DFT results

At the r2SCAN level, trigonal BaSrAg2Zn2(11-20) surface [P-3m1] (4.6 Å thin film) shows a surface formation energy of 0.69 J/m2.